At the r²SCAN level, a Ga atom (bonded to 4 O; 3.96 Å from the defect) at an O vacancy holding one H (charge -1; as H on metal; the missing O was bonded to 2 In and 2 Zn; nearest metals In at 2.0 Å, Zn at 2.0 Å, In at 2.1 Å, Zn at 2.3 Å and Ga at 3.4 Å) in a-InGaZnO (In:Ga:Zn = 2:1:2) (remark: such values missed their lab check; a learned potential made the glass; it may ionize in a larger cell; metals trap two of the electrons, and in HSE06 such forms are almost never as stable as charge +1) shows a quadrupole coupling C_Q of ⁷¹Ga of -18.6 MHz and a field-gradient asymmetry η of 0.80.
At the r2SCAN+rVV10 level, the H-capped Ge(100)-(2×1) dimer surface, one H per dimer atom, after F substitution of 0.8 H per square nanometre (surface area of 1.28 nm² per cell) (remark: this method missed its lab check on level shifts) shows a highest occupied level of the slab's upper half (relative to vacuum) of -5.21 eV and a lowest unoccupied level of the slab's upper half (relative to vacuum) of -3.82 eV.
At the r²SCAN level, diffusion of interstitial phosphorus in TiSi2 (titanium disilicide) in Fddd, orthorhombic (equilibrium position: P on the Si sublattice with the Si ejected, c > b > a) (remark: not checked against measurements; the lowest interstitial has a host atom off its site, which may take a high barrier to reach; in the undisturbed crystal it would dissolve less, bind to vacancies more strongly and perhaps move faster; an unconverged hop may be higher) shows a migration barrier for diffusion along [100] (without zero-point energy) of 0.45 eV and a migration barrier for diffusion along [100] (with zero-point energy) of 0.45 eV.
At the r²SCAN level, a Ga atom (neighbours O at 1.86, 1.87 and 1.90 Å; H at 1.61 Å; nearest metal Ga at 3.18 Å; 1.61 Å from the defect) at an O vacancy holding one H (charge +1; as H on metal; the missing O was bonded to 3 In and 1 Ga; nearest metals Ga at 1.9 Å, In at 2.3 Å, In at 2.6 Å, In at 2.7 Å and Ga at 3.6 Å) in In-Ga-O in the amorphous phase (In:Ga at. ratio 1:1) (remark: not checked against measurements; a learned potential made the glass; without the cell's charged background, about 0.2 eV higher per unit of positive charge; with the core hole its sign may differ) shows an initial-state Ga 1s binding-energy shift (relative to its element's mean in the defect-free film) of 0.93 eV and an initial-state Ga 1s binding-energy shift (relative to the same atom without the defect) of 0.33 eV.
According to r2SCAN on HSE06 geometries, the nitrogen–copper complex (N_O–Cu_i) in monoclinic hafnia in P21/c, monoclinic (charge -1, spin 1/2, on the O site with 4 Hf at a mean 2.20 Å, about C1 symmetry, nucleus: O with 1 Cu at 1.97 Å and 3 Hf at 2.10 to 2.20 Å, 1.97 Å from the atom with the most spin) (remark: this charge is never the stable one) has a quadrupole coupling eQVzz/h of ¹⁷O of -2.00 MHz and a net spin on the atom (in its Voronoi cell) of 0.066 electrons.
According to rev-vdW-DF2, an ordered monolayer of the carboxylic acid C13H26O2 (R-COOH → RCOO* + ½ H2, R = dodecyl) on clean RuAl(110) surface (Γ = 3.99 molecules nm⁻², 1/cell) (remark: this kind of calculation missed its lab check; r2SCAN+rVV10's magnetism here may be an artefact; such changes were mostly too negative) has a change in work function on coating of -1.11 eV.
According to ωB97M-V/SMD//B3LYP-D4, aqueous oxidation of an edge SiH(OH)-Si linkage in an H-terminated 10-atom Si cluster that represents the (100) surface, by H2O2 in the presence of the F⁻ ion (multi-step oxidation pathway, 3 extra explicit waters, 1 mol L⁻¹ pre-associated etchant) (remark: this method missed its lab check) has a gas-phase electronic part of the Gibbs energy barrier at 25 °C of -79.9 kJ/mol, a continuum solvation part of the Gibbs energy barrier at 25 °C of 85.9 kJ/mol, a zero-point part of the Gibbs energy barrier at 25 °C of -4.0 kJ/mol, a thermal enthalpy part of the Gibbs energy barrier at 25 °C of -0.7 kJ/mol and an entropic (-TΔS) part of the Gibbs energy barrier at 25 °C of 57.7 kJ/mol.
At the HSE06-D3(BJ) on r2SCAN+rVV10 geometries level, one H2 molecule on free-standing graphene with a trivacancy (dissociated, chemisorbed) (remark: bonds of the sheet break open; one such state, which may not be the lowest) shows a net spin moment of 2 μB.
At the PBEsol level, sodium at the Σ5 (310)[001] symmetric tilt grain boundary in fcc copper (1 solute atom per 0.81 nm²) (remark: the same calculation in r2SCAN missed its lab check) shows a segregation energy from a substitutional site in bulk Cu (negative if bound) (most stable site) of -1.30 eV.
According to r²SCAN, Cu_In point defect close to the interface of amorphous HfO2 on amorphous In2O3 (in the amorphous In2O3, 3.2 Å away from interface 1) (remark: one site in one model; one charge is only metastable; the glass itself may hold the carrier; includes a wider rearrangement of the stack) has a transition level above valence band of amorphous In2O3 (0/-1) of 1.25 eV.
At the rev-vdW-DF2 level, the band of the Rh-C stretch of CH2 bonded to C and Rh (one mode per cell) at the reacting site after the step ZnEt2 → ZnEt* + Et* on clean Rh(111) surface (in-plane cell area of 1.0 nm²) (remark: such values missed their lab check in r2SCAN+rVV10; the product may have lower forms) shows a harmonic wavenumber of 448 cm-1.
According to PBEsol + harmonic transition-state theory on rescaled r2SCAN geometries and vibrations, diffusion of interstitial chlorine in RuO2 (ruthenium(IV) oxide) in P42/mnm, tetragonal (Cl on the O site with that atom kicked out in the ground state, along the fastest diffusion direction, [001]) (remark: not checked against measurements; run without spin, though r2SCAN would give the crystal moments; one saddle of the network is mostly a move of host atoms, with an assumed prefactor; an unconverged hop may be higher; most of the impurity would be trapped at vacancies, so a measured diffusivity would be lower; reaching this path from the most stable site may cost more) has a log10 of the diffusivity in m²/s (100 °C) of -15.2, a log10 of the diffusivity in m²/s (400 °C) of -11.5, a log10 of the diffusivity in m²/s (800 °C) of -9.8, an activation energy of diffusion (Arrhenius slope at 400 °C) of 0.61 eV and a log10 of the diffusion prefactor D0 in m²/s (400 °C) of -7.0.
At the HSE06 level, the hafnium–oxygen complex (Hf_Si–O_i) in beta-silicon nitride (total spin moment of 1 μB in the -1 charge state and 0 μB in the -2 charge state, with a metastable structure in the -2 charge state) (remark: one charge is never the lowest (negative U)) shows a transition level above valence band (-1/-2) of 2.31 eV and a transition level below conduction band (-1/-2) of 3.46 eV.
According to B3LYP-D4/C-PCM with no outer waters, the [Ru(C3H4N2)2(OH)(H2O)3]²⁺ complex in water (octahedral, doublet, ligand bound by 2 ring N, protonated at ring N ×2; ligand, in any protonation state: pyrazole) has a O-H bond length of the most positive H of 0.973 Å, a zero-point energy of 626.7 kJ/mol and a coordination number of Ru of 6.
According to HSE06, a Si dangling bond (backed by three C) with N in place of the Si near the interface of nitrided SiO2 on the polar faces of 4H-SiC (4H-SiC (0001) Si-face/SiO2 after nitridation, interface 1, 0.7 Å into the 4H-SiC) (remark: one site in one model) has a net spin moment (charge state +2) of 0.00 μB, a length of the N atom's shortest bond, to C (charge state +2) of 1.464 Å and an intrinsic atomic orbital (IAO) charge of the N atom (charge state +2) of 0.10 e.
At the rev-vdW-DF2 level, Hf in place of one N atom 2.1 Å below the TiN(100) surface (Hf relaxes off the site) (remark: metastable, as a structure with a displaced host atom lies over 1 eV lower) shows a height of Hf above the clean surface's top atoms of -2.71 Å, a displacement of Hf from the lattice site of 1.12 Å, a distance from Hf to the nearest N of 2.08 Å, a distance from Hf to the nearest Ti of 2.22 Å, a Bader charge of Hf of 0.61 e and a largest displacement of a host atom of 1.07 Å.